Calculated properties

Within DFT (r2SCAN), Ti8Si2Sb (space group No. 12) is found to have a per-atom electron population of the occupied Sb(5p) states of 3.8 and an occupied Sb 5p band center relative to the Fermi level of -4.05 eV.

Sr3Mg3Ga8 (space group No. 71) was studied in DFT (r2SCAN), where its per-atom electron population of the occupied Ga(4s) states equals 1.2, its occupied Ga 4s band center relative to the Fermi level equals -6.38 eV, its per-atom electron population of the occupied Ga(4p) states equals 2.6 and its occupied Ga 4p band center relative to the Fermi level equals -2.75 eV.

Within DFT (r2SCAN), CuS (space group No. 186) is found to have a per-atom electron population of the occupied Cu(3d) states of 9.5, an occupied Cu 3d band center relative to the Fermi level of -2.72 eV, a per-atom electron population of the occupied S(3p) states of 4.8 and an occupied S 3p band center relative to the Fermi level of -3.50 eV.

Ba5Pb2I2 (space group No. 64) was studied in r2SCAN+rVV10, where its per-atom electron population of the occupied I(5p) states equals 5.7 and its normalized first moment of the occupied I 5p projected density of states about the VBM equals -4.99 eV.

Within DFT (r2SCAN), Sr6AlRu2O12 (space group No. 12) is found to have a per-atom electron population of the occupied Al(3p) states of 0.6, an occupied Al 3p band center relative to the Fermi level of -5.34 eV, a per-atom electron population of the occupied Ru(4d) states of 5.8, an occupied Ru 4d band center relative to the Fermi level of -4.81 eV, a per-atom electron population of the occupied O(2p) states of 5.2 and an occupied O 2p band center relative to the Fermi level of -3.76 eV.

Within DFT (r2SCAN), Pd3PtCu (space group No. 11) is found to have a per-atom electron population of the occupied Pd(4d) states of 9.3, an occupied Pd 4d band center relative to the Fermi level of -2.67 eV, a per-atom electron population of the occupied Pt(5d) states of 9.0, an occupied Pt 5d band center relative to the Fermi level of -3.12 eV, a per-atom electron population of the occupied Cu(3d) states of 9.8 and an occupied Cu 3d band center relative to the Fermi level of -1.98 eV.

Within r2SCAN+rVV10, C11H14Cl2F4N2OOs (space group No. 2) is found to have a per-atom electron population of the occupied F(2p) states of 5.6 and a normalized first moment of the occupied F 2p projected density of states about the VBM of -5.49 eV.

LaInBi2 (space group No. 123) was studied in r2SCAN+rVV10, where its per-atom electron population of the occupied In(5p) states equals 1.4, its per-atom electron population of the occupied Bi(6s) states equals 1.7, its occupied Bi 6s band center relative to the Fermi level equals -10.62 eV, its per-atom electron population of the occupied Bi(6p) states equals 3.3 and its occupied Bi 6p band center relative to the Fermi level equals -2.20 eV.

Nd3Au6Sn5 (space group No. 59) was studied in DFT (r2SCAN), where its per-atom electron population of the occupied Sn(5p) states equals 2.9 and its occupied Sn 5p band center relative to the Fermi level equals -3.24 eV.

Within DFT (r2SCAN), TiCu2Au2 (space group No. 12) is found to have a per-atom electron population of the occupied Ti(3d) states of 3.0, an occupied Ti 3d band center relative to the Fermi level of -2.56 eV, a per-atom electron population of the occupied Cu(3d) states of 9.7, an occupied Cu 3d band center relative to the Fermi level of -3.35 eV, a per-atom electron population of the occupied Au(5d) states of 9.6 and an occupied Au 5d band center relative to the Fermi level of -5.69 eV.

Ba5Zn4Ga (space group No. 123) was studied in DFT (r2SCAN), where its per-atom electron population of the occupied Ga(4p) states equals 2.7 and its occupied Ga 4p band center relative to the Fermi level equals -0.90 eV.

Within DFT (r2SCAN), NaMg3Si4O11F (space group No. 5) is found to have a per-atom electron population of the occupied Si(3p) states of 0.9, a normalized first moment of the occupied Si 3p projected density of states about the VBM of -4.72 eV, a per-atom electron population of the occupied O(2p) states of 5.3, a normalized first moment of the occupied O 2p projected density of states about the VBM of -2.88 eV, a per-atom electron population of the occupied F(2p) states of 5.8 and a normalized first moment of the occupied F 2p projected density of states about the VBM of -3.62 eV.

Pt9Al2Sn (space group No. 123) was studied in DFT (r2SCAN), where its per-atom electron population of the occupied Pt(5d) states equals 9.0, its occupied Pt 5d band center relative to the Fermi level equals -3.53 eV, its per-atom electron population of the occupied Al(3p) states equals 2.1, its occupied Al 3p band center relative to the Fermi level equals -5.03 eV, its per-atom electron population of the occupied Sn(5s) states equals 1.5 and its occupied Sn 5s band center relative to the Fermi level equals -7.84 eV.

Sc2IrPdIn4 (space group Amm2) was studied in DFT (r2SCAN), where its per-atom electron population of the occupied In(5s) states equals 1.1, its occupied In 5s band center relative to the Fermi level equals -6.18 eV, its per-atom electron population of the occupied In(5p) states equals 2.3 and its occupied In 5p band center relative to the Fermi level equals -3.16 eV.

C4H14Li2O12P4 (space group No. 15) was studied in r2SCAN+rVV10, where its per-atom electron population of the occupied H(1s) states equals 0.6, its normalized first moment of the occupied H 1s projected density of states about the VBM equals -5.17 eV, its per-atom electron population of the occupied C(2p) states equals 3.4, its normalized first moment of the occupied C 2p projected density of states about the VBM equals -3.71 eV, its per-atom electron population of the occupied P(3p) states equals 1.3 and its normalized first moment of the occupied P 3p projected density of states about the VBM equals -5.00 eV.

LaCoRhGe2 (space group No. 119) was studied in DFT (r2SCAN), where its per-atom electron population of the occupied La(5d) states equals 2.1, its occupied La 5d band center relative to the Fermi level equals -2.67 eV, its per-atom electron population of the occupied La(4f) states equals 0.2, its occupied La 4f band center relative to the Fermi level equals -1.92 eV, its per-atom electron population of the occupied Co(3d) states equals 7.8 and its occupied Co 3d band center relative to the Fermi level equals -1.96 eV.

TiTa2Sn (space group No. 123) was studied in DFT (r2SCAN), where its per-atom electron population of the occupied Sn(5p) states equals 3.1 and its occupied Sn 5p band center relative to the Fermi level equals -3.62 eV.

Within r2SCAN+U, Li4Ni5Co3O16 (space group No. 8) is found to have a per-atom electron population of the occupied Ni(3d) states of 8.0, a normalized first moment of the occupied Ni 3d projected density of states about the VBM of -3.58 eV, a per-atom electron population of the occupied Co(3d) states of 6.9, a normalized first moment of the occupied Co 3d projected density of states about the VBM of -3.77 eV, a per-atom electron population of the occupied O(2p) states of 5.0 and a normalized first moment of the occupied O 2p projected density of states about the VBM of -3.39 eV.

Within DFT (r2SCAN), Ta4CuB (space group No. 124) is found to have a per-atom electron population of the occupied Ta(5d) states of 4.0, an occupied Ta 5d band center relative to the Fermi level of -2.29 eV, a per-atom electron population of the occupied Cu(3d) states of 9.6, an occupied Cu 3d band center relative to the Fermi level of -3.74 eV, a per-atom electron population of the occupied B(2p) states of 2.6 and an occupied B 2p band center relative to the Fermi level of -3.54 eV.

CdVO3Cl (space group Pnma) was studied in DFT (r2SCAN), where its per-atom electron population of the occupied Cd(4d) states equals 10, its normalized first moment of the occupied Cd 4d projected density of states about the VBM equals -6.12 eV, its per-atom electron population of the occupied V(3d) states equals 2.9, its normalized first moment of the occupied V 3d projected density of states about the VBM equals -3.04 eV, its per-atom electron population of the occupied O(2p) states equals 4.8 and its normalized first moment of the occupied O 2p projected density of states about the VBM equals -2.12 eV.

ScTiAg4Al2 (space group No. 123) was studied in DFT (r2SCAN), where its per-atom electron population of the occupied Sc(3d) states equals 2.0, its occupied Sc 3d band center relative to the Fermi level equals -2.24 eV, its per-atom electron population of the occupied Ti(3d) states equals 3.0, its occupied Ti 3d band center relative to the Fermi level equals -1.77 eV, its per-atom electron population of the occupied Ag(4d) states equals 9.7 and its occupied Ag 4d band center relative to the Fermi level equals -5.75 eV.

Sr2RhPtGa4 (space group No. 38) was studied in DFT (r2SCAN), where its per-atom electron population of the occupied Rh(4d) states equals 8.5, its occupied Rh 4d band center relative to the Fermi level equals -2.44 eV, its per-atom electron population of the occupied Pt(5d) states equals 9.1, its occupied Pt 5d band center relative to the Fermi level equals -3.66 eV, its per-atom electron population of the occupied Ga(4s) states equals 1.3 and its occupied Ga 4s band center relative to the Fermi level equals -6.37 eV.

Within DFT (r2SCAN), KAu(SeO4)2 (space group No. 12) is found to have a per-atom electron population of the occupied K(3p) states of 6.0, a normalized first moment of the occupied K 3p projected density of states about the VBM of -10.61 eV, a per-atom electron population of the occupied Au(5d) states of 8.8, a normalized first moment of the occupied Au 5d projected density of states about the VBM of -3.34 eV, a per-atom electron population of the occupied Se(4p) states of 1.5 and a normalized first moment of the occupied Se 4p projected density of states about the VBM of -5.40 eV.

C8H12FNO4S (space group P-1) was studied in r2SCAN+rVV10, where its per-atom electron population of the occupied C(2p) states equals 2.8, its normalized first moment of the occupied C 2p projected density of states about the VBM equals -4.85 eV, its per-atom electron population of the occupied H(1s) states equals 0.6, its normalized first moment of the occupied H 1s projected density of states about the VBM equals -5.43 eV, its per-atom electron population of the occupied O(2p) states equals 4.8 and its normalized first moment of the occupied O 2p projected density of states about the VBM equals -3.64 eV.